Computed values

## Ti2Fe4SnC in R-3m
PET-OMat-S (machine-learned potential) results
lowest optical phonon frequency at Γ (imaginary shown as negative): -285.6 cm^-1